Calculated properties

MgFeV(P2O7)2 in P1 was studied in DFT-HSE06, where its electronic permittivity equals 2.86, its refractive index equals 1.69, its birefringence equals 0.082, its reflectance below the gap equals 0.066 and its electronic polarisability equals 23.7 Å³ per formula unit.

Within DFT-HSE06, YAg$_{3}$Te$_{3}$ in R$\bar{3}$ is found to have an electronic permittivity of 9.34, a refractive index of 3.06, a birefringence of 0.203, a reflectance below the gap of 0.257 and an electronic polarisability of 33.3 Å³ per formula unit.

Co3O2(BO3) in Pbam was studied in r²SCAN+U and HSE06, where its electronic permittivity equals 4.81, its ionic permittivity equals 4.38, its refractive index equals 2.19, its birefringence equals 0.128, its reflectance below the gap equals 0.140 and its electronic polarisability equals 11.1 Å³ per formula unit.

Within r²SCAN+U and HSE06, BiCoF$_{6}$ in P$\bar{1}$ is found to have an electronic permittivity of 2.90, an ionic permittivity of 10.2, a refractive index of 1.70, a birefringence of 0.067, a reflectance below the gap of 0.068 and an electronic polarisability of 10.9 Å³ per formula unit.